Computed values

Zn2CdS2Se (P3m1, trigonal) by r²SCAN -> density of states within about 0.2 eV of the Fermi energy 0.101 states/eV per atom